Formula; Space group; Theory; Result
C38H20N4O2; P-1; r²SCAN+rVV10; "electrons per atom (filled shells, C 2p) 2.7; band centre from the valence band top (filled shells, C 2p) -5.23 eV; electrons per atom (filled shells, H 1s) 0.7; band centre from the valence band top (filled shells, H 1s) -5.89 eV; electrons per atom (filled shells, O 2p) 4.1; band centre from the valence band top (filled shells, O 2p) -5.27 eV"
Ba2RhPd3As4; P-4m2; r2SCAN; "nearest neighbours (Pd–As) 2.55 Å; nearest neighbours (Rh–As) 2.56 Å; nearest neighbours (Ba–As) 3.37 Å"
Zr4C3P; P63/mmc; r2SCAN; "shear modulus 145 GPa; Young's modulus 352 GPa; Poisson ratio 0.21; density 6.22 g/cm³; hydrostatic bulk modulus 203 GPa; universal anisotropy index 0.04"
Ca8Ir2Ga; C2/m; r2SCAN; states at Fermi level with spin-orbit coupling 0.80 per eV per atom